With optB88-vdW, we obtain for hexagonal Zr6RuSn2 (space group P-62m) a density of states within about 0.4 eV of the Fermi level of 1.032 states/eV per atom.
With DFT (r2SCAN), we obtain for a neutral Ga antisite on the Al site (Ga_Al) (site 3 of 4) in orthorhombic GaAl7N8 (space group Fmm2) (supercell of 64 atoms) a computed widest gap near the Fermi level of 3.524 eV and a computed gap between filled and empty levels of 3.524 eV.
Calculations on a neutral Ca interstitial in Ca8PdAu5 (space group I-4) (28-atom cell) with r²SCAN-L yield a density of states within about 0.4 eV of the Fermi level of 0.573 states/eV per atom.
Calculations on tetragonal Ti2NbAl5 (space group I4/mmm) with DFT (PBEsol) yield a volume of 16 Å³ per atom.
With DFT (LDA), we obtain for the (010) surface of BaAg (space group Pnma) (7.3 Å film) a work function of 2.7 eV.
With DFT (r2SCAN), we obtain for the (110) face of tetragonal Pd5Zn4Al (space group P4/mmm) (8.8-Å-thick slab) a work function of 4.7 eV.
With DFT (r2SCAN), we obtain for a neutral Se interstitial (Se_i) in rhombohedral KBiSSe (space group R3m) (28 atoms per supercell, pure elements as reference) a formation energy of 1.5 eV.
Calculations on the (110) face of tetragonal Ir8Cu (space group I4/mmm) (17.2-Å-thick slab) with DFT (PBEsol) yield a density of states within about 0.2 eV of the Fermi level of 1.210 states/eV per atom.
With DFT (PBEsol), we obtain for Lu-site Hf (Hf_Lu) in tetragonal Lu2MnSe4 (space group I4_1/amd) (1-in-8 replacement) (remark: doubtful: the moment doesn't fit the electron count, so bands are partly filled on this k-mesh) a net spin moment of the cell of 19.22 μB and a largest spin moment on one atom of 4.194 μB.
With hybrid DFT (HSE06), we obtain for the (101) face of tetragonal CaNi2Cu4 (space group I4/mmm) (3.8-Å-thick slab) (remark: doubtful: it includes the strain energy of another functional's geometry) a surface energy of 1.5 J/m².
With HISS, we obtain for a (110)-oriented film of NbRhAl2 (thickness t ≈ 8 Å (ordered-cell indices), Ru substitution at the outermost Al sites) a computed band gap of 0.0 eV.
Calculations on the (010) surface of FeCoSi (space group Pnma) (7.4 Å film) with HISS yield a net magnetic moment of 1.4 μB per atom.
With DFT (PBEsol), we obtain for a neutral Sc interstitial in Sc3Ag3InSe8 (space group R-3m) (30-atom cell, from the pure elements) a formation energy of -4.0 eV.
Calculations on Y4Hf2As5P (space group Cm) with PET-OMat-S (machine-learned potential) yield a bulk modulus of 91 GPa.
With PET-OMAD-S (machine-learned potential), we obtain for the (110) face of tetragonal CaMgAu2 (space group P4/mmm) (4.8-Å-thick slab) a surface energy of 0.7 J/m².
Calculations on a sheet of VSn2S2Se4 (space group Cm) (2 layers) with rVV10 yield a net magnetic moment of 0.1 μB per atom.
Calculations on W-site Se (Se_W) in 2H-tungsten(IV) telluride (dopant: Se, 12.5%) with rev-vdW-DF2 yield a computed gap between filled and empty levels of 0.000 eV.
Calculations on Ge-site As (As_Ge) (4-fold site) in orthorhombic Sr2Ir4InGe3 (space group C222) (1-in-9 replacement) with DFT (r2SCAN) yield a substitution energy of 0.1 eV.
Calculations on tetragonal Ru2Co2CuAl5 (space group P4/mmm) with SevenNet-l3i5 (machine-learned potential) yield a lowest optical phonon at the zone centre (negative if imaginary) of 62.19 cm⁻¹.
Calculations on hexagonal ZrCu3 (space group P6_3/mmc) with hybrid DFT (HSE06) yield a density of states within about 0.2 eV of the Fermi level of 0.604 states/eV per atom.
Calculations on GaAl4P4As (space group Cm) with hybrid DFT (HSE06) yield a computed smallest direct gap of 2.601 eV.
With DFT (r2SCAN), we obtain for a neutral Al vacancy (next to 10 Al) in LaPdAl11 (space group P-1) (26-atom cell) a mean outward shift of the defect site's first shell of neighbours of -0.056 Å and a largest shift of a host atom of 0.139 Å.
Calculations on the (110) face of monoclinic Sr3Au4Cu2 (space group C2/m) (8.3-Å-thick slab) with hybrid DFT (HSE06) yield a computed band gap of 0.0 eV.
With DFT (r2SCAN), we obtain for Si-site Bi (Bi_Si) in Ti2CSi MAX phase (1-in-8 replacement) a substitution energy of 1.4 eV.
With DFT (PBEsol), we obtain for the (110) surface of CaAg2TeSe4 (space group Imma) (14.1 Å film) a work function of 4.7 eV.
With DFT (PBEsol), we obtain for RbVSe2 (space group Fddd) a density of states within about 0.4 eV of the Fermi level of 0.584 states/eV per atom, a spin polarisation near the Fermi level of -10.49 % and a largest spin moment on one atom of 0.420 μB.
Calculations on the (110) surface of Mg2ZrRh (space group P4mm) (9.2 Å film) with DFT (PBEsol) yield a density of states within about 0.2 eV of the Fermi level of 0.781 states/eV per atom.
With HSE03, we obtain for a neutral missing As atom (v_As) (next to 3 Al and 1 In) in rhombohedral InAlAsSb (space group R3m) (supercell of 32 atoms) a computed gap between filled and empty levels of 0.000 eV.
With DFT (PBEsol), we obtain for monoclinic MnPt2Cu6 (space group C2/m) (remark: not the ground state) a density of states within about 0.2 eV of the Fermi level of 0.376 states/eV per atom, a spin polarisation near the Fermi level of -4.75 %, a shear modulus (Hill average) of 62.80 GPa, a Young's modulus (Hill average) of 169.3 GPa, a largest spin moment on one atom of 3.471 μB and a Poisson's ratio (Hill average) of 0.347.
With mBEEF, we obtain for the (10-10) face of trigonal NiPtBi2 (space group P-3m1) (11.1-Å-thick slab) a density of states within about 0.2 eV of the Fermi level of 0.541 states/eV per atom.
With hybrid DFT (HSE06), we obtain for rhombohedral CdHg3S2Te2 (space group R3m) (remark: doubtful: it includes the strain energy of another functional's geometry) a formation energy of -0.3 eV per atom.
With DFT (r2SCAN), we obtain for Zr-site Ta (Ta_Zr) (14-fold site) in hexagonal Zr6CoGa2 (space group P-62m) (dopant: Ta, 5.56%) a density of states within about 0.4 eV of the Fermi level of 0.983 states/eV per atom.